PET-MAD-S 1.6 (machine-learned potential) predicts that MgZnO2 in Cm has a volume of 11.8 Å³ per atom.